Simulation summary

Calculations on a C-for-Ge substitution in triclinic Ge4Se3S (P-1, #2) (ordered alloy, Wyckoff position 2i, coordinated by 3 Se at an average distance of 2.55 Å) with HSE06 (remark: a charge may not be stable) yield a highest stable charge state of 2 e. With PBEsol, we obtain for cubic Ni (Fm-3m, #225) (pure shear stress on the (110) plane in the [1-10] direction) (remark: not checked against measurements) a γ_eng at τ_peak of 17.5 %. Calculations on the etch step *OH + *OH → *O + H2O(g) (H2O forming from OH and a neighbouring OH; once the site has reacted with 2 HBr) on adsorbate-free α-Al2O3(0001) (1.37 nm² supercell) with r²SCAN+rVV10 (remark: so low a frequency is only rough) yield a lower limit of the transition-state imaginary vibrational frequency of 154 cm^-1. With ωB97M-V/SMD//B3LYP-D4, we obtain for the first intermediate in the aqueous cleavage of the Hf-O bond of Hf(OH)3-OHf(OH)3 (a cluster model of HfO2) by acetic acid (3 further explicit waters, etchant at 1 mol/L, a path on which the metal first binds the new group; at this point: with the bond whole and a new group other than water on the metal) a Wiberg index of the scissile Hf–O bond to the leaving group of 0.45, an IAO net charge q(Hf) of the central atom of 1.71 e and a charge of the departing O atom in the intrinsic atomic orbital basis of -0.82 e. Calculations on the reaction Mg* + 2 F* + HNMe2(g) → Mg vacancy + MgF(NMe2)(g) + HF(g) at a top Mg atom (originally bonded to 5 F) on (110) MgF2 (surface unit cell of 1.58 nm²) with rev-vdW-DF2//r²SCAN+rVV10 (remark: r2SCAN+rVV10 missed its lab check on which materials etch) yield a total reaction energy per atom removed of 6.82 eV. Calculations on the reaction Al-O + NH3 → Al-NH2 + H-O of one molecule with one Al-O bond in a-HfAl2O5 (at one 1.83 Å bond picked for a low transition state and for a low product, with the attacked Al bonded to 4 O, and the leaving O to 2 Al and 1 Hf at angles of 109° and 132° to the bond) with PBE0-D3(BJ) on r²SCAN+rVV10 geometries (remark: barely checked against measurements; a learned potential made the glass; other bonds change too; probably about 0.2 eV too low, to judge by coupled cluster on molecules; the search is unsure in glasses with a metal) yield a relative TS energy ΔE_TS (w.r.t. the gas-phase reactant and guest-free glass) of 1.11 eV. Calculations on one N2 molecule in a-ZrO2 (transition state with closest guest–host pair N···O at 2.05 Å, in one cell's bottleneck, bounded by a ring of 4 Zr plus 4 O and centred 1.52 Å from the nearest atom of the glass without the guest) with r²SCAN+rVV10 (remark: a learned potential made the glass; for the intact gas, which may also react with the glass; a lower path may be missing) yield a net AIM charge on the molecule of -0.26 e, a bond length of the molecule of 1.137 Å, a maximum atomic displacement of the glass of 0.83 Å and an E_strain (glass) of 2.04 eV. With r2SCAN, we obtain for diffusion of gallium along a Σ7 (321)[-111] symmetrical tilt grain boundary in face-centered cubic aluminum (remark: this method missed its lab check; may depend on the cell's width) an activation energy difference relative to bulk diffusion, along the easiest direction of -0.50 eV and a minimum Q_gb plus segregation energy, relative to lattice diffusion of -0.79 eV. Calculations on the elementary step H2O* → OH* + H* over the silicon-terminated (021) facet of C49-phase TiSi2 (axis convention a < c < b) with r²SCAN+rVV10//rev-vdW-DF2 (remark: the same calculation in rev-vdW-DF2 missed its lab check; the surface itself rearranges) yield an activation energy (E_a) relative to the adsorbed reactant state of 0.15 eV and a transition-state energy relative to the gas-phase reactant of -0.31 eV. Calculations on gaseous MoF4⁻ (quartet, anion of: molybdenum tetrafluoride) with ωB97X-D3(BJ) yield a Hirshfeld atomic charge of Mo of 0.55 e, a net charge on each F atom from Hirshfeld population analysis of -0.39 e, a Hirshfeld atomic spin population of molybdenum of 2.71 and a Hirshfeld spin density on each fluorine atom of 0.07. Calculations on an In atom (bonded to 5 O; 3.13 Å from the defect) at interstitial H (charge -1; as a hydroxyl; nearest metals In at 2.5 Å, In at 2.7 Å, Zn at 2.8 Å, Zn at 2.8 Å and In at 2.9 Å) in amorphous In-Ga-Zn oxide (In:Ga:Zn = 2:1:1) with r2SCAN (remark: not checked against measurements; a learned potential made the glass; the structure isn't a minimum in HSE06; metals trap two of the electrons, and in HSE06 such forms are almost never as stable as charge +1; includes a lasting rearrangement of the glass; without the cell's charged background, about 0.2 eV higher per unit of positive charge; with the core hole its sign may differ) yield a ΔE_B(In 1s, initial state) with respect to the pristine-film In average of 0.51 eV and an In 1s binding energy shift in the initial-state approximation, relative to the same atom without the defect of 0.36 eV. Calculations on a Zn atom (bonded to 4 O at 1.95 to 2.05 Å) in InGaZnO4 in a low-density amorphous state at 5.24 g/cm³ (undefected host, quenched structure no. 6) with r2SCAN (remark: such values missed their lab check; a learned potential made the glass; the sign means little, as η is near 1) yield a C_Q(⁶⁷Zn) of 20.1 MHz and a quadrupolar asymmetry of 0.92. With r2SCAN, we obtain for Si at the Σ7 (321)[-111] symmetric tilt grain boundary in bcc Mo (most stable interstitial site, one solute atom per 0.93 nm²) (remark: this method missed its lab check) an E_seg vs. substitutional solute in bulk Mo (E_seg < 0: segregation favored) of -0.15 eV. Calculations on neutral loss of NH3 on electron ionization of gaseous W(CO)2(NH3) (products: W(CO)2⁺ + NH3 + 2 e⁻) with B2GP-PLYP-D3(BJ)//ωB97X-D3(BJ) (remark: not checked against measurements; a ground state's spin is unsure) yield an E_th (thermochemical, 0 K) of 9.03 eV. Calculations on a shorted capacitor of wurtzite Al0.67Sc0.33N (0001) between Al(111) electrodes (8 cation planes thick, ordered alloy with zigzag chains of the rarer cation, fcc Al strained to fit the film, abrupt single-domain model, with 1 N added for each outermost cation at its top interface, polarized toward the top interface) with PBEsol with a finer k-mesh on r²SCAN+rVV10 geometries (remark: not checked against measurements; an electrode reconstructed; an electrode reconstructed in the reference capacitor; includes any change in the interface's reconstruction) yield an energy relative to the stoichiometric interface (N2 reference at 0 K, uncorrected) of -2.09 eV per N added. With PBEsol on r²SCAN geometries, we obtain for F interstitial at the (111) ISF in cubic Pt (Fm-3m, #225) (remark: not checked against measurements) an E_seg at the most favorable fault site, negative for attraction to the fault of -0.847 eV.